Simulation summary

a Si dangling bond (backed by three O) with B in place of the Si near the interface of nitrided SiO2 on Si(001), 5.9 Å into the amorphous SiO2 from interface 1 by HSE06 (remark: one site in one model; not checked against measurements) => passivation reaction energy (negative if exothermic) exchanging atoms with α-rhombohedral B and Si (Fermi level at mid-gap of Si) -1.26 eV
Ru (ruthenium) [P6_3/mmc], Ti_Ru + O_i defect complex, pair at 1.86 Å in a cell of 96 lattice sites, no bridging host atoms, 3 Ru in the first shell of O by r²SCAN (remark: not checked against measurements) => binding energy (positive for attraction) 1.031 eV
bare Pd(111), Cl atom (in Cl4W; bonded to W) of the adsorbed product of the step WCl5 → WCl4* + Cl*, coverage 0.95 per nm² by r2SCAN ΔSCF on r2SCAN+rVV10 geometries (remark: its lab check passed, but had no case like this; the product may have lower forms) => Cl 2p3/2 core-level binding energy relative to E_F (calibrated against one experimental peak) 198.08 eV
α-germanium selenide, Au-on-Ge substitution by r2SCAN+rVV10 with HSE06 band edges (remark: such peaks were too low in GaN; this method missed its lab check on levels) => peak emission energy E_em for hole capture at charge -3 (if radiative) 0.81 eV
Zr (zirconium) [P6_3/mmc], C_i diffusion, fast-diffusion direction, parallel to the (001) plane by RPBE + harmonic transition-state theory on rescaled r2SCAN geometries and vibrations (remark: the same calculation in r2SCAN missed its lab check on diffusivities) => log₁₀[D(100 °C)/(m² s⁻¹)] -34.7, log₁₀[D(400 °C)/(m² s⁻¹)] -21.9, log₁₀[D(800 °C)/(m² s⁻¹)] -15.9, diffusion activation energy Q (from the slope of the Arrhenius plot at 400 °C) 2.14 eV, log10 of the diffusion pre-exponential factor D_0 (m²/s) at 400 °C -5.9
fluorinated alpha-Al2O3(0001), 10.2 F/nm², reaction Al(CF3COO)3* → Al vacancy + Al(CF3COO)3(g) at a top Al atom (originally bonded to 3 F and 3 O), 1.37 nm² supercell with the surface rebuilt by ωB97M-V//r2SCAN+rVV10 (remark: not checked against measurements; a state may be metastable; the surface has many rebuilt forms, and lower ones may exist) => energy to desorb the etch product 5.87 eV
MoS2 (molybdenum disulfide), molybdenum recoil atom, 2H polytype (6 S neighbours), 150-atom box at 0 K on the r2SCAN+rVV10 lattice, knock-on velocity parallel to [0.69 0.31 -1 -0.51], 31° from head-on at a bonded neighbour, clearing the S atom 2.1 Å ahead by 1.2 Å by r2SCAN molecular dynamics (remark: not checked against measurements) => minimum recoil energy to leave any persistent lattice defect 21.6 eV, displacement threshold energy E_d for creating a Frenkel pair of any atom 23.7 eV
wurtzite GaN with Sr on 4.17% of the cation sites and Ti on 4.17% of the cation sites, stress-free, one quasi-random Ga44Sr2Ti2N48 cell, uniform polarization reversal through the layered hexagonal structure by r2SCAN+rVV10 => mean anion displacement relative to the cations 1.275 angstrom, average dynamical charge per anion along the switching path -2.98 e